InGaTe₃ (C2, monoclinic), (100) surface plane, thickness t = 6.4 Å / DFT (r2SCAN) / ionization potential: 5.5 eV
Ag₂SeO₃ (silver selenite) (P2₁/c, monoclinic), Ga replacing Se (Ga_Se), sublattice concentration 1/8 / DFT (r2SCAN) / net spin moment of the cell: 1 μB / largest spin moment on one atom: 0.248 μB